First-principles data

Q: What does r²SCAN give for the Ta-C pair (Ta on Cu's site and interstitial C) in copper (Fm-3m) (1.98 Å pair in a 108-site cell, 4 host atoms common to both first shells, C–Cu coordination number 5) (remark: not checked against measurements)?
A: The binding energy (positive if they attract) is 0.912 eV.

Task: estimate the HSE06+rVV10 on r²SCAN+rVV10 geometries result for a single Pt atom on free-standing graphene with a single C vacancy (biaxial tension, 6%) (remark: the same calculation in r2SCAN+rVV10 missed its lab check).
Answer: binding energy (at its deepest site, against the free atom, positive if bound) 8.59 eV, energy relative to the free atom (at the transition state for passing through) -7.57 eV, energy relative to an adatom on the pristine sheet (at its deepest site) -6.46 eV and energy relative to an adatom on the pristine sheet (at the transition state for passing through) -5.44 eV

Q: What does HSE06+rVV10 on r²SCAN+rVV10 geometries give for one Sb atom on a defect-free, freestanding hexagonal SiO2 bilayer (remark: the same calculation in r2SCAN+rVV10 missed its lab check)?
A: The binding energy (at its deepest site, against the free atom, positive if bound) is 0.16 eV.

Task: estimate the RPBE on r²SCAN+rVV10 geometries result for Ca adatom on a free-standing h-BN monolayer with a 21.8° 5-7 grain boundary with N-N bonds (remark: the same calculation in r2SCAN+rVV10 missed its lab check).
Answer: binding energy (at its deepest site, against the free atom, positive if bound) 1.87 eV, energy relative to the free atom (at the transition state for passing through) 2.11 eV, energy relative to an adatom on the pristine sheet (at its deepest site) -1.97 eV and energy relative to an adatom on the pristine sheet (at the transition state for passing through) 2.01 eV

Q: What does RPBE on rescaled r²SCAN geometries give for the Cu-S pair (Cu on Al's site and S off-centre on a vacant Al site) in Al (Fm-3m) (108-site supercell, 3.86 Å apart, on lattice sites 3.99 Å apart, sharing 2 host neighbours, S beside 3 Al) (remark: the same calculation in r2SCAN missed its lab check on indium's pairs in Cu and Ag; takes r2SCAN's k-mesh correction, which is too large for this functional; may include binding to the vacancy beside S; may not be converged with the k-mesh)?
A: The binding energy (positive if they attract) is 0.029 eV.

Task: estimate the rev-vdW-DF2 on r²SCAN+rVV10 geometries result for one Ir atom on free-standing monolayer 1H-WSe2 with two neighbouring empty Se columns (remark: the same calculation in r2SCAN+rVV10 missed its lab check).
Answer: binding energy (at its deepest site, against the free atom, positive if bound) 6.57 eV and energy relative to an adatom on the pristine sheet (at its deepest site) -3.74 eV

Q: What does RPBE on r²SCAN+rVV10 geometries give for one Ni atom on free-standing pristine monolayer 1H-WSe2, at 2% biaxial tension (remark: the same calculation in r2SCAN+rVV10 missed its lab check)?
A: The binding energy (at its deepest site, against the free atom, positive if bound) is 2.04 eV and the energy relative to the free atom (at the transition state for passing through) is -0.96 eV.

Q: What does r²SCAN+rVV10 give for one antimony atom on an unsupported, defect-free monolayer of 1H-MoS2 (remark: this method missed its lab check)?
A: The binding energy (at its deepest site, against the free atom, positive if bound) is 0.28 eV, the energy relative to the free atom (at the transition state for passing through) is 5.88 eV, the energy relative to bulk Sb (at its deepest site) is 2.51 eV and the energy relative to bulk Sb (at the transition state for passing through) is 8.67 eV.

Task: estimate the PBEsol on rescaled r²SCAN geometries result for the O-O pair (interstitial O) in cobalt (Fm-3m) (108-site cell, d(O–O) = 4.30 Å, no bridging host atom, both O 6-fold coordinated by Co, FM configuration) (remark: not checked against measurements).
Answer: binding energy (positive if they attract) -0.012 eV

Task: estimate the PBEsol on rescaled r²SCAN geometries result for the F-O pair (interstitial F and interstitial O) in copper dialuminide (I4/mcm) (θ phase, 96-site supercell, F–O distance 2.94 Å, no common host neighbours, F coordinated by 2 Al and O by 4 Al) (remark: not checked against measurements).
Answer: binding energy (positive if they attract) 0.288 eV

Q: What does rev-vdW-DF2 on r²SCAN+rVV10 geometries give for one bismuth atom on an unsupported, defect-free monolayer of 1H-WS2 (remark: the same calculation in r2SCAN+rVV10 missed its lab check)?
A: The binding energy (at its deepest site, against the free atom, positive if bound) is 0.33 eV and the energy relative to the free atom (at the transition state for passing through) is 8.23 eV.

Q: What does rev-vdW-DF2 on r²SCAN+rVV10 geometries give for one niobium atom on an unsupported 1H-MoSe2 monolayer with a pair of selenium vacancies stacked directly above one another in the two faces (remark: the same calculation in r2SCAN+rVV10 missed its lab check)?
A: The binding energy (at its deepest site, against the free atom, positive if bound) is 5.97 eV, the energy relative to the free atom (at the transition state for passing through) is -3.75 eV, the energy relative to an adatom on the pristine sheet (at its deepest site) is -3.51 eV and the energy relative to an adatom on the pristine sheet (at the transition state for passing through) is -1.29 eV.

Task: estimate the rev-vdW-DF2 on r²SCAN+rVV10 geometries result for a single Mo atom on unsupported monolayer hexagonal BN with a one-ring, six-atom pore (remark: the same calculation in r2SCAN+rVV10 missed its lab check).
Answer: binding energy (at its deepest site, against the free atom, positive if bound) 6.03 eV and energy relative to an adatom on the pristine sheet (at its deepest site) -5.77 eV

Q: What does RPBE on r²SCAN+rVV10 geometries give for one iron atom on free-standing graphene with a double vacancy whose 4 edge atoms are replaced by oxygen (remark: the same calculation in r2SCAN+rVV10 missed its lab check; a lower state that displaces an atom of the sheet isn't counted)?
A: The binding energy (at its deepest site, against the free atom, positive if bound) is 0.84 eV and the energy relative to an adatom on the pristine sheet (at its deepest site) is -0.87 eV.

Task: estimate the rev-vdW-DF2 on r²SCAN+rVV10 geometries result for one Sc atom on a substrate-free 1T-ZrS2 single layer with an isolated S vacancy in the upper atomic plane of S (remark: the same calculation in r2SCAN+rVV10 missed its lab check).
Answer: binding energy (at its deepest site, against the free atom, positive if bound) 4.98 eV and energy relative to an adatom on the pristine sheet (at its deepest site) -0.05 eV

Q: What does r²SCAN+rVV10 give for one Rh atom on free-standing monolayer h-BN with a 21.8° tilt boundary of pentagons and heptagons, with N-N bonds (remark: this method missed its lab check)?
A: The binding energy (at its deepest site, against the free atom, positive if bound) is 1.70 eV, the energy relative to bulk Rh (at its deepest site) is 4.09 eV and the energy relative to an adatom on the pristine sheet (at its deepest site) is -0.70 eV.

Q: What does HSE06+rVV10 on r²SCAN+rVV10 geometries give for one Nb atom on free-standing pristine monolayer GaSe (remark: the same calculation in r2SCAN+rVV10 missed its lab check)?
A: The binding energy (at its deepest site, against the free atom, positive if bound) is 3.78 eV.

Task: estimate the HSE06+rVV10 on r²SCAN+rVV10 geometries result for Al adatom on a free-standing h-BN monolayer with a 21.8° 5-7 grain boundary with B-B bonds (remark: the same calculation in r2SCAN+rVV10 missed its lab check).
Answer: binding energy (at its deepest site, against the free atom, positive if bound) 1.21 eV, energy relative to the free atom (at the transition state for passing through) 2.06 eV, energy relative to an adatom on the pristine sheet (at its deepest site) -0.89 eV and energy relative to an adatom on the pristine sheet (at the transition state for passing through) 2.38 eV

Q: What does HSE06+rVV10 on r²SCAN+rVV10 geometries give for one Au atom on substrate-free graphene with a hexagonal six-atom vacancy whose 6 undercoordinated edge atoms are exchanged for N (remark: the same calculation in r2SCAN+rVV10 missed its lab check)?
A: The binding energy (at its deepest site, against the free atom, positive if bound) is 2.22 eV and the energy relative to an adatom on the pristine sheet (at its deepest site) is -1.91 eV.

Q: What does PBEsol on rescaled r²SCAN geometries give for the H-H pair (interstitial H) in ruthenium (P6_3/mmc) (supercell, N_sites = 96) (remark: not checked against measurements)?
A: The binding energy (of the most stable configuration found, positive if they attract) is 0.005 eV.

Q: What does RPBE on r²SCAN+rVV10 geometries give for single Ni atom on suspended h-BN monolayer with a tetravacancy centred on one N whose 6 edge atoms are substituted by O (remark: the same calculation in r2SCAN+rVV10 missed its lab check)?
A: The binding energy (at its deepest site, against the free atom, positive if bound) is -0.04 eV, the energy relative to the free atom (at the transition state for passing through) is 0.66 eV, the energy relative to an adatom on the pristine sheet (at its deepest site) is 0.47 eV and the energy relative to an adatom on the pristine sheet (at the transition state for passing through) is 1.09 eV.

Task: estimate the HSE06+rVV10 on r²SCAN+rVV10 geometries result for single Mo atom on free-standing graphene with a C monovacancy (remark: the same calculation in r2SCAN+rVV10 missed its lab check).
Answer: binding energy (at its deepest site, against the free atom, positive if bound) 7.19 eV, energy relative to the free atom (at the transition state for passing through) -2.65 eV, energy relative to an adatom on the pristine sheet (at its deepest site) -6.93 eV and energy relative to an adatom on the pristine sheet (at the transition state for passing through) -2.38 eV

Task: estimate the r²SCAN+rVV10 result for isolated Hf atom on free-standing monolayer 1H-MoS2 with one Nb-for-Mo substitution (remark: this method missed its lab check; a lower state that displaces an atom of the sheet isn't counted).
Answer: binding energy (at its deepest site, against the free atom, positive if bound) 4.47 eV, energy relative to bulk Hf (at its deepest site) 2.22 eV and energy relative to an adatom on the pristine sheet (at its deepest site) -1.67 eV

Task: estimate the rev-vdW-DF2 result for one niobium atom on an unsupported, defect-free monolayer of 1H-NbS2 (remark: the same calculation in r2SCAN+rVV10 missed its lab check).
Answer: binding energy (at its deepest site, against the free atom, positive if bound) 7.43 eV, energy relative to the free atom (at the transition state for passing through) -4.80 eV, energy relative to bulk Nb (at its deepest site) -0.08 eV and energy relative to bulk Nb (at the transition state for passing through) 2.54 eV